Relaxed structures from a DFT study of Nb on Pt's site at the 1/2⟨110⟩ 60° dislocation in Pt (Fm-3m)

They can include metastable forms and reference structures, such as a clean host or a free molecule. Learned potentials proposed many of the starting structures, and made any amorphous part.

The defect in the dipole's cell (NbPt629), relaxed in PBEsol with the first 423 atoms held:
630
Lattice="42.2779 0 -0.6929 1.1936 27.1104 0.6847 0 0 8.3149" pbc="T T T"
Pt 40.86 10.074 -0.264
Pt 42.398 12.442 -0.335
Pt 39.259 14.587 -0.259
Pt 14.929 1.365 -0.198
Pt 39.349 7.726 -0.17
Pt 36.134 9.88 -0.16
Pt 37.696 12.225 -0.211
Pt 41.211 3.319 -0.053
Pt 37.839 5.403 -0.083
Pt 34.557 14.402 -0.139
Pt 34.724 0.798 -0.013
Pt 39.685 1.034 0.012
Pt 36.293 3.096 -0.031
Pt 32.961 19.008 -0.016
Pt 28.44 18.987 0.079
Pt 30.981 21.285 0.077
Pt 6.497 8.136 0.16
Pt 23.827 19.183 0.162
Pt 19.104 19.406 0.208
Pt 25.807 21.382 0.175
Pt 20.867 21.591 0.25
Pt 27.601 23.53 0.167
Pt 3.283 10.302 0.276
Pt 32.673 23.462 0.268
Pt 22.611 23.738 0.27
Pt 1.832 7.935 0.397
Pt 3.902 3.552 0.641
Pt 0.425 5.613 0.55
Pt 34.325 25.638 0.584
Pt 2.385 1.282 0.67
Pt 5.384 5.79 0.67
Pt 7.409 1.505 0.841
Pt 36.349 21.351 0.757
Pt 37.831 23.591 0.782
Pt 42.799 23.824 0.782
Pt 39.347 25.862 0.753
Pt 41.306 21.53 0.872
Pt 39.896 19.208 1.022
Pt 40.049 12.33 1.115
Pt 41.607 14.702 1.062
Pt 38.444 16.842 1.143
Pt 12.444 1.446 1.191
Pt 9.064 3.68 1.159
Pt 41.734 7.829 1.162
Pt 38.498 9.97 1.181
Pt 35.341 12.139 1.224
Pt 36.91 14.479 1.191
Pt 14.135 3.605 1.255
Pt 40.266 5.507 1.277
Pt 10.762 5.854 1.346
Pt 36.963 7.631 1.253
Pt 13.284 8.148 1.343
Pt 33.757 16.672 1.294
Pt 35.228 19.006 1.259
Pt 37.2 0.908 1.405
Pt 42.171 1.156 1.377
Pt 38.747 3.204 1.353
Pt 8.763 8.133 1.436
Pt 30.706 18.963 1.42
Pt 2.049 26.11 1.411
Pt 7.009 26.345 1.436
Pt 10.299 10.499 1.458
Pt 11.866 12.784 1.473
Pt 13.451 15.044 1.499
Pt 8.742 15.061 1.545
Pt 15.062 17.283 1.539
Pt 10.327 17.362 1.539
Pt 26.149 19.072 1.509
Pt 7.154 19.589 1.536
Pt 28.346 21.308 1.51
Pt 3.893 21.74 1.505
Pt 8.726 21.892 1.52
Pt 30.121 23.47 1.534
Pt 5.439 24.047 1.453
Pt 5.625 10.413 1.583
Pt 7.17 12.741 1.56
Pt 4.032 14.919 1.631
Pt 5.595 17.263 1.58
Pt 21.477 19.298 1.577
Pt 2.381 19.417 1.591
Pt 16.719 19.502 1.596
Pt 11.931 19.631 1.558
Pt 33.658 21.317 1.557
Pt 23.322 21.483 1.603
Pt 13.566 21.857 1.617
Pt 25.098 23.625 1.606
Pt 10.327 24.161 1.561
Pt 4.186 8.041 1.68
Pt 0.937 10.184 1.742
Pt 2.468 12.557 1.679
Pt 0.869 17.07 1.684
Pt 18.426 21.693 1.653
Pt 20.14 23.853 1.695
Pt 15.229 24.049 1.711
Pt 11.971 26.372 1.709
Pt 16.908 26.219 1.792
Pt 2.878 5.714 1.933
Pt 1.406 3.435 2.005
Pt 35.275 23.471 2.022
Pt 4.893 1.414 2.082
Pt 36.84 25.73 2.113
Pt 41.839 25.987 2.124
Pt 6.46 3.672 2.175
Pt 40.326 23.708 2.189
Pt 42.273 19.314 2.337
Pt 38.853 21.428 2.261
Pt 42.398 12.442 2.437
Pt 40.791 16.959 2.449
Pt 9.943 1.492 2.474
Pt 40.859 10.074 2.507
Pt 39.259 14.587 2.513
Pt 37.541 19.102 2.509
Pt 14.929 1.365 2.573
Pt 8.079 5.824 2.644
Pt 39.349 7.726 2.602
Pt 36.134 9.88 2.612
Pt 37.696 12.225 2.561
Pt 34.557 14.402 2.632
Pt 36.102 16.73 2.608
Pt 36.293 3.096 2.741
Pt 41.211 3.319 2.719
Pt 11.615 3.668 2.662
Pt 37.839 5.403 2.688
Pt 13.394 5.828 2.683
Pt 34.724 0.798 2.759
Pt 39.685 1.034 2.783
Pt 11.017 8.177 2.773
Pt 12.629 10.482 2.798
Pt 14.214 12.732 2.826
Pt 32.961 19.008 2.756
Pt 30.98 21.285 2.848
Pt 2.986 23.939 2.84
Pt 4.534 26.236 2.789
Pt 6.497 8.136 2.932
Pt 7.97 10.47 2.898
Pt 9.519 12.784 2.899
Pt 15.803 14.967 2.87
Pt 11.096 15.078 2.904
Pt 17.423 17.193 2.923
Pt 7.96 17.331 2.938
Pt 12.695 17.344 2.923
Pt 28.44 18.987 2.851
Pt 23.827 19.183 2.934
Pt 4.767 19.512 2.939
Pt 9.541 19.634 2.925
Pt 25.807 21.382 2.947
Pt 1.466 21.637 2.916
Pt 6.312 21.83 2.886
Pt 11.142 21.902 2.95
Pt 27.601 23.53 2.939
Pt 7.883 24.131 2.87
Pt 9.486 26.403 2.935
Pt 3.283 10.302 3.048
Pt 4.817 12.664 3.001
Pt 6.387 15.004 2.968
Pt 3.231 17.173 3.01
Pt 19.104 19.406 2.98
Pt 14.325 19.58 2.967
Pt 20.867 21.591 3.021
Pt 15.994 21.783 3.035
Pt 32.672 23.462 3.04
Pt 22.611 23.738 3.042
Pt 12.779 24.121 3.044
Pt 1.679 14.814 3.077
Pt 17.681 23.958 3.103
Pt 1.832 7.935 3.169
Pt 14.443 26.308 3.173
Pt 0.425 5.613 3.322
Pt 2.385 1.282 3.441
Pt 3.902 3.552 3.412
Pt 5.385 5.79 3.442
Pt 34.325 25.638 3.356
Pt 36.348 21.351 3.529
Pt 39.347 25.862 3.524
Pt 7.409 1.505 3.613
Pt 41.306 21.53 3.643
Pt 37.831 23.591 3.554
Pt 42.799 23.824 3.553
Pt 41.607 14.702 3.833
Pt 39.896 19.208 3.794
Pt 9.064 3.68 3.931
Pt 41.734 7.829 3.933
Pt 40.049 12.33 3.886
Pt 38.444 16.842 3.915
Pt 12.444 1.446 3.963
Pt 14.135 3.605 4.027
Pt 40.266 5.507 4.048
Pt 36.963 7.631 4.025
Pt 38.498 9.97 3.953
Pt 35.341 12.139 3.996
Pt 36.91 14.479 3.962
Pt 35.228 19.006 4.031
Pt 42.171 1.156 4.149
Pt 38.747 3.204 4.125
Pt 10.763 5.854 4.118
Pt 13.284 8.148 4.114
Pt 33.757 16.672 4.065
Pt 37.2 0.908 4.177
Pt 8.763 8.133 4.208
Pt 10.299 10.499 4.23
Pt 11.866 12.784 4.245
Pt 30.706 18.963 4.192
Pt 5.439 24.047 4.225
Pt 2.049 26.11 4.182
Pt 7.009 26.345 4.208
Pt 7.17 12.741 4.331
Pt 13.451 15.044 4.271
Pt 8.742 15.061 4.316
Pt 15.062 17.283 4.311
Pt 10.327 17.362 4.311
Pt 26.149 19.072 4.281
Pt 21.477 19.298 4.349
Pt 7.153 19.589 4.308
Pt 11.931 19.631 4.33
Pt 28.345 21.308 4.282
Pt 33.657 21.317 4.329
Pt 3.893 21.74 4.277
Pt 8.726 21.892 4.292
Pt 30.12 23.47 4.306
Pt 10.327 24.161 4.332
Pt 5.625 10.413 4.355
Pt 2.468 12.557 4.45
Pt 4.032 14.919 4.403
Pt 5.595 17.263 4.352
Pt 2.381 19.417 4.362
Pt 16.719 19.502 4.367
Pt 23.322 21.483 4.375
Pt 18.426 21.693 4.425
Pt 13.566 21.857 4.389
Pt 25.097 23.625 4.377
Pt 4.186 8.041 4.452
Pt 0.937 10.184 4.514
Pt 0.869 17.07 4.456
Pt 20.14 23.853 4.467
Pt 15.229 24.049 4.482
Pt 11.971 26.372 4.48
Pt 16.908 26.219 4.564
Pt 2.878 5.714 4.705
Pt 1.406 3.435 4.777
Pt 35.275 23.471 4.794
Pt 4.894 1.414 4.854
Pt 6.46 3.672 4.947
Pt 36.84 25.729 4.884
Pt 41.839 25.987 4.895
Pt 38.853 21.428 5.033
Pt 40.325 23.708 4.96
Pt 42.273 19.314 5.109
Pt 9.943 1.492 5.246
Pt 42.398 12.442 5.208
Pt 40.791 16.959 5.22
Pt 14.929 1.365 5.345
Pt 40.859 10.074 5.279
Pt 37.696 12.225 5.332
Pt 39.259 14.587 5.284
Pt 37.541 19.102 5.281
Pt 11.615 3.668 5.433
Pt 8.079 5.824 5.416
Pt 39.349 7.726 5.373
Pt 36.134 9.88 5.384
Pt 34.557 14.402 5.404
Pt 36.102 16.73 5.38
Pt 34.724 0.798 5.53
Pt 36.293 3.096 5.513
Pt 41.211 3.319 5.491
Pt 37.839 5.403 5.46
Pt 13.394 5.828 5.455
Pt 11.017 8.177 5.545
Pt 32.961 19.008 5.528
Pt 39.685 1.034 5.555
Pt 12.629 10.482 5.569
Pt 14.214 12.732 5.597
Pt 15.803 14.967 5.641
Pt 28.44 18.987 5.622
Pt 30.98 21.285 5.62
Pt 2.986 23.939 5.612
Pt 7.883 24.131 5.642
Pt 4.534 26.236 5.56
Pt 6.497 8.136 5.703
Pt 7.97 10.47 5.67
Pt 9.519 12.784 5.67
Pt 6.387 15.004 5.739
Pt 11.096 15.078 5.675
Pt 17.423 17.193 5.695
Pt 7.96 17.331 5.71
Pt 12.695 17.344 5.695
Pt 23.827 19.183 5.705
Pt 4.767 19.512 5.711
Pt 9.541 19.634 5.697
Pt 14.325 19.58 5.739
Pt 25.806 21.382 5.718
Pt 1.465 21.637 5.688
Pt 6.312 21.83 5.658
Pt 11.142 21.902 5.722
Pt 27.6 23.529 5.711
Pt 9.486 26.403 5.706
Pt 3.283 10.302 5.819
Pt 4.817 12.664 5.772
Pt 1.679 14.814 5.848
Pt 3.231 17.173 5.782
Pt 19.104 19.406 5.751
Pt 20.867 21.591 5.793
Pt 15.994 21.783 5.807
Pt 32.672 23.462 5.812
Pt 22.61 23.738 5.813
Pt 12.779 24.121 5.815
Pt 1.832 7.935 5.94
Pt 17.68 23.958 5.875
Pt 14.443 26.308 5.944
Pt 0.425 5.613 6.093
Pt 34.325 25.638 6.127
Pt 2.385 1.282 6.213
Pt 3.902 3.552 6.184
Pt 5.385 5.79 6.213
Pt 36.348 21.351 6.3
Pt 37.831 23.591 6.326
Pt 42.799 23.824 6.325
Pt 39.347 25.862 6.296
Pt 7.409 1.505 6.384
Pt 41.306 21.53 6.415
Pt 41.607 14.702 6.605
Pt 39.896 19.208 6.565
Pt 12.444 1.446 6.735
Pt 9.064 3.68 6.702
Pt 41.734 7.829 6.705
Pt 38.498 9.97 6.725
Pt 40.049 12.33 6.658
Pt 36.91 14.479 6.734
Pt 38.444 16.842 6.686
Pt 14.135 3.605 6.798
Pt 40.266 5.507 6.82
Pt 36.963 7.631 6.797
Pt 35.341 12.139 6.768
Pt 33.757 16.672 6.837
Pt 35.228 19.006 6.802
Pt 37.2 0.908 6.948
Pt 42.171 1.156 6.921
Pt 38.747 3.204 6.897
Pt 10.762 5.854 6.889
Pt 13.284 8.148 6.886
Pt 8.763 8.133 6.98
Pt 10.299 10.499 7.002
Pt 11.866 12.784 7.017
Pt 13.451 15.044 7.042
Pt 30.706 18.962 6.963
Pt 3.893 21.74 7.048
Pt 5.439 24.047 6.996
Pt 2.049 26.11 6.954
Pt 7.009 26.345 6.979
Pt 5.625 10.413 7.126
Pt 7.17 12.741 7.103
Pt 8.742 15.061 7.088
Pt 5.595 17.263 7.123
Pt 15.062 17.283 7.083
Pt 10.327 17.362 7.083
Pt 26.149 19.072 7.053
Pt 21.477 19.298 7.12
Pt 2.381 19.417 7.134
Pt 16.719 19.502 7.139
Pt 7.153 19.589 7.08
Pt 11.931 19.631 7.101
Pt 28.345 21.308 7.054
Pt 33.657 21.317 7.101
Pt 23.322 21.483 7.147
Pt 8.726 21.892 7.063
Pt 30.12 23.47 7.078
Pt 25.097 23.625 7.149
Pt 10.327 24.161 7.104
Pt 4.186 8.041 7.224
Pt 2.468 12.557 7.222
Pt 4.032 14.919 7.174
Pt 0.869 17.07 7.227
Pt 18.426 21.693 7.196
Pt 13.566 21.857 7.16
Pt 20.14 23.853 7.239
Pt 0.937 10.184 7.286
Pt 15.229 24.049 7.254
Pt 16.908 26.219 7.336
Pt 11.971 26.372 7.252
Pt 1.406 3.435 7.549
Pt 2.878 5.714 7.477
Pt 4.893 1.414 7.625
Pt 35.275 23.471 7.566
Pt 6.46 3.672 7.718
Pt 40.325 23.708 7.732
Pt 36.84 25.729 7.656
Pt 41.839 25.987 7.667
Pt 38.853 21.428 7.804
Pt 42.273 19.314 7.88
Pt 9.943 1.492 8.018
Pt 40.791 16.959 7.992
Pt 37.541 19.102 8.053
Pt 11.615 3.668 8.205
Pt 8.079 5.824 8.187
Pt 13.393 5.828 8.227
Pt 36.102 16.73 8.152
Pt 11.017 8.177 8.317
Pt 12.629 10.482 8.341
Pt 4.533 26.236 8.332
Pt 7.97 10.47 8.442
Pt 14.214 12.732 8.369
Pt 9.519 12.784 8.442
Pt 15.803 14.967 8.413
Pt 11.096 15.078 8.447
Pt 6.312 21.83 8.429
Pt 2.986 23.939 8.384
Pt 7.883 24.131 8.414
Pt 4.817 12.664 8.544
Pt 6.387 15.004 8.511
Pt 17.423 17.193 8.467
Pt 7.96 17.331 8.482
Pt 12.695 17.344 8.467
Pt 4.767 19.512 8.483
Pt 9.541 19.634 8.468
Pt 14.325 19.58 8.511
Pt 1.465 21.637 8.46
Pt 11.142 21.902 8.493
Pt 9.485 26.403 8.478
Pt 1.679 14.814 8.62
Pt 3.231 17.173 8.554
Pt 15.994 21.783 8.578
Pt 17.68 23.958 8.647
Pt 12.779 24.121 8.587
Pt 14.443 26.308 8.716
Pt 24.832 0.914 -0.368
Pt 29.763 0.765 -0.282
Pt 19.888 1.141 -0.293
Pt 26.509 3.077 -0.286
Pt 28.158 5.288 -0.187
Pt 23.304 5.441 -0.227
Pt 31.402 2.981 -0.139
Pt 33.007 5.249 -0.096
Pt 29.815 7.509 -0.142
Pt 25.009 7.64 -0.135
Pt 34.583 7.553 -0.112
Pt 31.405 9.777 -0.119
Pt 26.672 9.86 -0.128
Pt 28.279 12.095 -0.079
Pt 32.985 12.081 -0.123
Pt 23.574 12.287 -0.056
Pt 29.862 14.355 -0.053
Pt 25.168 14.498 0.009
Pt 31.428 16.642 -0.038
Pt 20.489 14.743 0.06
Pt 26.768 16.725 0.053
Pt 22.11 16.967 0.122
Pt 29.295 25.684 0.235
Pt 24.327 25.876 0.279
Pt 19.376 26.112 0.375
Pt 27.291 0.827 1.027
Pt 22.36 1.024 1.048
Pt 17.407 1.259 1.142
Pt 24.057 3.185 1.099
Pt 28.95 3.018 1.153
Pt 19.129 3.396 1.152
Pt 30.59 5.239 1.243
Pt 25.729 5.381 1.188
Pt 20.881 5.551 1.178
Pt 15.932 5.751 1.247
Pt 27.382 7.56 1.24
Pt 22.645 7.733 1.228
Pt 32.246 0.74 1.261
Pt 33.846 3.011 1.324
Pt 35.42 5.311 1.309
Pt 32.191 7.507 1.27
Pt 17.896 7.949 1.264
Pt 29.031 9.791 1.268
Pt 33.768 9.811 1.255
Pt 24.31 9.918 1.275
Pt 19.613 10.169 1.298
Pt 30.632 12.063 1.289
Pt 25.925 12.156 1.32
Pt 32.21 14.358 1.292
Pt 14.957 10.408 1.369
Pt 21.237 12.394 1.355
Pt 16.559 12.637 1.41
Pt 27.514 14.401 1.366
Pt 22.829 14.614 1.422
Pt 29.097 16.658 1.394
Pt 18.149 14.86 1.466
Pt 24.441 16.836 1.476
Pt 19.771 17.084 1.527
Pt 26.806 25.77 1.622
Pt 31.793 25.647 1.724
Pt 21.85 25.992 1.714
Pt 24.826 0.921 2.405
Pt 29.761 0.766 2.489
Pt 19.874 1.129 2.478
Pt 26.501 3.097 2.492
Pt 21.586 3.27 2.5
Pt 31.401 2.982 2.634
Pt 16.642 3.508 2.587
Pt 28.172 5.276 2.582
Pt 23.329 5.466 2.552
Pt 18.421 5.651 2.591
Pt 29.792 7.507 2.636
Nb 25.012 7.64 2.606
Pt 20.257 7.839 2.619
Pt 26.655 9.825 2.649
Pt 32.985 12.08 2.648
Pt 33.005 5.249 2.674
Pt 34.577 7.552 2.657
Pt 15.574 8.061 2.685
Pt 31.398 9.777 2.653
Pt 21.946 10.055 2.665
Pt 17.284 10.294 2.717
Pt 28.285 12.102 2.693
Pt 23.579 12.26 2.72
Pt 29.868 14.367 2.719
Pt 31.43 16.645 2.734
Pt 18.9 12.515 2.767
Pt 25.17 14.486 2.78
Pt 20.491 14.739 2.831
Pt 26.768 16.723 2.824
Pt 22.111 16.961 2.891
Pt 29.291 25.69 3.004
Pt 24.326 25.876 3.05
Pt 19.372 26.109 3.146
Pt 27.29 0.827 3.795
Pt 22.357 1.021 3.819
Pt 17.407 1.259 3.916
Pt 28.951 3.016 3.929
Pt 24.053 3.181 3.87
Pt 19.127 3.395 3.923
Pt 25.728 5.374 3.932
Pt 20.876 5.548 3.948
Pt 32.247 0.74 4.032
Pt 30.588 5.24 4.019
Pt 15.931 5.75 4.017
Pt 32.192 7.506 4.039
Pt 27.383 7.554 3.988
Pt 22.645 7.727 3.977
Pt 17.896 7.949 4.032
Pt 29.029 9.789 4.039
Pt 33.768 9.811 4.025
Pt 24.31 9.915 4.025
Pt 33.847 3.011 4.095
Pt 35.42 5.311 4.079
Pt 19.612 10.169 4.076
Pt 14.957 10.408 4.14
Pt 30.631 12.062 4.06
Pt 25.924 12.153 4.089
Pt 21.238 12.392 4.13
Pt 27.513 14.399 4.137
Pt 32.211 14.358 4.065
Pt 16.559 12.637 4.181
Pt 22.829 14.614 4.192
Pt 18.149 14.861 4.237
Pt 29.096 16.656 4.167
Pt 24.441 16.836 4.246
Pt 19.771 17.084 4.297
Pt 26.804 25.77 4.392
Pt 31.793 25.648 4.494
Pt 21.848 25.991 4.487
Pt 24.829 0.913 5.176
Pt 19.886 1.14 5.25
Pt 29.764 0.765 5.26
Pt 26.512 3.071 5.272
Pt 21.594 3.28 5.273
Pt 23.3 5.436 5.329
Pt 25.011 7.629 5.342
Pt 31.402 2.981 5.407
Pt 16.64 3.509 5.359
Pt 33.007 5.249 5.445
Pt 28.159 5.286 5.352
Pt 18.411 5.652 5.362
Pt 29.814 7.508 5.415
Pt 34.583 7.553 5.426
Pt 20.235 7.838 5.4
Pt 31.405 9.777 5.424
Pt 26.67 9.855 5.427
Pt 21.958 10.047 5.435
Pt 32.986 12.081 5.419
Pt 15.568 8.059 5.453
Pt 17.283 10.295 5.489
Pt 28.278 12.093 5.464
Pt 23.575 12.281 5.497
Pt 18.899 12.518 5.54
Pt 29.862 14.354 5.49
Pt 31.428 16.642 5.505
Pt 25.167 14.497 5.552
Pt 20.489 14.743 5.601
Pt 26.768 16.725 5.595
Pt 22.11 16.968 5.661
Pt 29.294 25.685 5.773
Pt 24.325 25.875 5.822
Pt 19.375 26.112 5.919
Pt 27.304 0.802 6.568
Pt 22.361 1.022 6.591
Pt 24.059 3.172 6.641
Pt 17.41 1.259 6.687
Pt 28.95 3.018 6.698
Pt 19.125 3.396 6.695
Pt 25.734 5.357 6.717
Pt 20.862 5.547 6.721
Pt 32.248 0.74 6.804
Pt 30.59 5.24 6.789
Pt 15.925 5.749 6.79
Pt 32.217 7.508 6.812
Pt 27.401 7.561 6.772
Pt 22.625 7.728 6.761
Pt 17.872 7.947 6.805
Pt 29.04 9.792 6.811
Pt 33.773 9.814 6.798
Pt 24.307 9.939 6.808
Pt 19.613 10.171 6.844
Pt 30.633 12.061 6.831
Pt 32.209 14.357 6.836
Pt 33.848 3.011 6.867
Pt 35.42 5.312 6.851
Pt 14.957 10.407 6.912
Pt 25.922 12.172 6.862
Pt 21.238 12.399 6.899
Pt 27.513 14.404 6.909
Pt 29.097 16.655 6.938
Pt 16.558 12.637 6.953
Pt 22.823 14.638 6.964
Pt 18.149 14.862 7.009
Pt 24.443 16.845 7.019
Pt 19.772 17.085 7.069
Pt 26.804 25.765 7.164
Pt 31.793 25.648 7.267
Pt 21.849 25.994 7.258
Pt 21.597 3.282 8.044
Pt 16.641 3.509 8.131
Pt 18.413 5.653 8.136
Pt 20.234 7.838 8.155
Pt 15.569 8.06 8.231
Pt 21.957 10.051 8.208
Pt 17.283 10.294 8.26
Pt 18.899 12.518 8.309

The defect in the perfect supercell (NbPt242), relaxed in PBEsol with the first 39 atoms held:
243
Lattice="21.6026 0 1.3858 12.0015 20.3671 1.3858 0 0 8.3149" pbc="T T T"
Pt 7.201 6.789 1.386
Pt 8.801 9.052 1.386
Pt 8.001 4.526 2.772
Pt 9.601 6.789 2.772
Pt 6.401 9.052 2.772
Pt 11.201 9.052 2.772
Pt 25.603 9.052 2.772
Pt 17.602 11.315 2.772
Pt 22.403 11.315 2.772
Pt 19.202 13.578 2.772
Pt 20.803 15.841 2.772
Pt 7.201 6.789 4.157
Pt 8.801 9.052 4.157
Pt 20.002 11.315 4.157
Pt 21.603 13.578 4.157
Pt 8.001 4.526 5.543
Pt 9.601 6.789 5.543
Pt 6.401 9.052 5.543
Pt 11.201 9.052 5.543
Pt 25.603 9.052 5.543
Pt 17.602 11.315 5.543
Pt 22.403 11.315 5.543
Pt 19.202 13.578 5.543
Pt 20.803 15.841 5.543
Pt 7.201 6.789 6.929
Pt 8.801 9.052 6.929
Pt 20.002 11.315 6.929
Pt 21.603 13.578 6.929
Pt 8.001 4.526 8.315
Pt 9.601 6.789 8.315
Pt 6.401 9.052 8.315
Pt 11.201 9.052 8.315
Pt 25.603 9.052 8.315
Pt 17.602 11.315 8.315
Pt 22.403 11.315 8.315
Pt 19.202 13.578 8.315
Pt 20.803 15.841 8.315
Pt 20.002 11.315 9.701
Pt 21.603 13.578 9.701
Pt 2.416 -0.002 1.389
Pt 7.208 0.001 1.382
Pt 12.001 0.001 1.381
Pt 16.827 0 1.369
Pt 18.41 2.24 1.368
Pt 4.003 2.26 1.384
Pt 8.803 2.266 1.384
Pt 13.602 2.262 1.384
Pt 5.6 4.525 1.385
Pt 10.403 4.527 1.385
Pt 15.204 4.528 1.384
Pt 12.002 6.788 1.385
Pt 16.802 6.791 1.382
Pt 13.6 9.053 1.384
Pt 10.401 11.316 1.385
Pt 15.204 11.314 1.385
Pt 12.002 13.576 1.383
Pt 13.6 15.84 1.386
Pt 19.203 0 2.734
Pt 4.827 0 2.77
Pt 9.597 0 2.768
Pt 14.389 0.001 2.774
Pt 1.605 2.26 2.769
Pt 6.406 2.266 2.771
Pt 11.201 2.264 2.769
Pt 16.008 2.259 2.765
Pt 20.807 2.268 2.773
Pt 3.201 4.524 2.77
Pt 12.804 4.524 2.77
Pt 17.598 4.539 2.773
Pt 22.404 4.526 2.769
Pt 4.8 6.788 2.771
Pt 14.401 6.79 2.768
Pt 19.201 6.79 2.768
Pt 24.003 6.789 2.77
Pt 16 9.058 2.768
Pt 20.803 9.05 2.77
Pt 8.001 11.317 2.771
Pt 12.803 11.309 2.769
Pt 27.204 11.313 2.772
Pt 9.603 13.577 2.771
Pt 14.403 13.577 2.769
Pt 24.002 13.579 2.772
Pt 28.803 13.579 2.77
Pt 11.207 15.827 2.776
Pt 16 15.842 2.771
Pt 25.606 15.842 2.769
Pt 30.406 15.85 2.768
Pt 12.797 18.108 2.766
Pt 17.605 18.103 2.769
Pt 22.405 18.105 2.769
Pt 27.212 18.109 2.767
Pt 31.998 18.127 2.755
Pt 2.413 -0.001 4.148
Pt 7.204 0 4.159
Pt 11.975 0 4.155
Pt 16.805 -0.002 4.152
Pt 21.599 0.001 4.153
Pt 4.002 2.26 4.155
Pt 8.801 2.264 4.157
Pt 13.6 2.261 4.154
Pt 18.406 2.262 4.152
Pt 5.599 4.525 4.157
Pt 10.402 4.526 4.157
Pt 15.204 4.527 4.154
Pt 19.999 4.53 4.154
Pt 12.001 6.787 4.157
Pt 16.793 6.814 4.154
Pt 21.602 6.789 4.156
Pt 13.602 9.049 4.156
Pt 18.404 9.057 4.156
Pt 23.203 9.051 4.157
Pt 10.399 11.31 4.157
Pt 15.202 11.318 4.157
Pt 24.803 11.315 4.157
Pt 12.01 13.553 4.156
Pt 16.802 13.58 4.157
Pt 26.403 13.579 4.156
Pt 13.599 15.839 4.155
Pt 18.401 15.841 4.157
Pt 23.205 15.842 4.156
Pt 28.003 15.841 4.154
Pt 15.203 18.106 4.154
Pt 20.002 18.102 4.156
Pt 24.801 18.107 4.155
Pt 29.601 18.099 4.158
Pt 4.801 -0.001 5.543
Pt 9.593 -0.001 5.544
Pt 14.385 0.001 5.533
Pt 1.591 2.257 5.541
Pt 6.398 2.263 5.543
Pt 11.198 2.264 5.543
Pt 16.006 2.258 5.54
Pt 20.805 2.268 5.533
Pt 3.198 4.524 5.542
Pt 12.803 4.524 5.54
Pt 17.597 4.539 5.532
Pt 22.403 4.526 5.541
Pt 4.802 6.788 5.542
Pt 14.401 6.79 5.542
Pt 19.2 6.79 5.54
Pt 24.003 6.788 5.543
Pt 16 9.058 5.543
Pt 20.802 9.051 5.543
Pt 8 11.317 5.543
Pt 12.803 11.308 5.545
Pt 27.203 11.316 5.543
Pt 9.603 13.577 5.542
Pt 14.403 13.576 5.543
Pt 24.003 13.579 5.543
Pt 28.804 13.578 5.542
Pt 11.206 15.827 5.534
Pt 15.999 15.842 5.541
Pt 25.602 15.843 5.541
Pt 30.407 15.836 5.54
Pt 12.795 18.107 5.541
Pt 17.602 18.103 5.542
Pt 22.398 18.101 5.542
Pt 27.198 18.107 5.539
Pt 32 18.105 5.539
Pt 19.201 -0.001 5.57
Pt 7.2 -0.001 6.928
Pt 11.998 0.001 6.927
Pt 16.825 0 6.936
Pt 21.577 -0.001 6.936
Pt 18.408 2.24 6.936
Pt 3.993 2.26 6.927
Pt 8.799 2.265 6.929
Pt 13.6 2.262 6.924
Pt 5.598 4.525 6.928
Pt 10.402 4.526 6.929
Pt 15.204 4.527 6.923
Pt 20 4.516 6.926
Pt 12.001 6.788 6.928
Pt 16.802 6.79 6.927
Pt 21.603 6.787 6.927
Pt 13.6 9.052 6.928
Pt 18.403 9.05 6.928
Pt 23.202 9.054 6.928
Pt 10.401 11.316 6.929
Pt 15.204 11.314 6.929
Pt 24.803 11.316 6.928
Pt 12.001 13.576 6.929
Pt 16.801 13.579 6.928
Pt 26.403 13.578 6.928
Pt 13.599 15.839 6.925
Pt 18.4 15.84 6.928
Pt 23.204 15.842 6.929
Pt 28.002 15.841 6.927
Pt 15.201 18.105 6.925
Pt 20 18.101 6.929
Pt 24.801 18.107 6.926
Pt 29.599 18.099 6.918
Pt 4.803 -0.001 8.312
Pt 9.601 0.001 8.313
Pt 14.411 0.003 8.311
Nb 19.202 0 8.309
Pt 20.784 2.237 8.311
Pt 1.592 2.257 8.312
Pt 6.399 2.263 8.313
Pt 11.202 2.264 8.313
Pt 15.995 2.268 8.31
Pt 3.199 4.525 8.313
Pt 12.805 4.525 8.312
Pt 17.603 4.517 8.311
Pt 22.408 4.534 8.312
Pt 4.803 6.788 8.316
Pt 14.402 6.79 8.313
Pt 19.203 6.782 8.312
Pt 24.01 6.799 8.314
Pt 20.802 9.05 8.314
Pt 16.002 9.052 8.313
Pt 8.001 11.317 8.315
Pt 12.802 11.315 8.314
Pt 27.203 11.312 8.314
Pt 9.6 13.585 8.313
Pt 14.402 13.576 8.314
Pt 24.001 13.579 8.314
Pt 28.802 13.579 8.314
Pt 11.2 15.85 8.312
Pt 15.998 15.842 8.313
Pt 25.605 15.842 8.313
Pt 30.405 15.85 8.313
Pt 12.809 18.098 8.311
Pt 17.601 18.103 8.313
Pt 22.404 18.104 8.314
Pt 27.211 18.109 8.311
Pt 31.996 18.126 8.323
Pt 14.392 20.364 8.312
Pt 21.579 -0.001 9.684
Pt 20.001 4.517 9.696
Pt 21.604 6.787 9.698
Pt 18.403 9.051 9.698
Pt 23.203 9.055 9.701
Pt 24.802 11.314 9.701
Pt 16.802 13.579 9.7
Pt 26.395 13.567 9.699
Pt 18.401 15.841 9.7
Pt 23.206 15.842 9.7
Pt 27.997 15.833 9.698
Pt 15.203 18.105 9.7
Pt 20.004 18.102 9.699
Pt 24.81 18.108 9.698
Pt 29.622 18.129 9.696
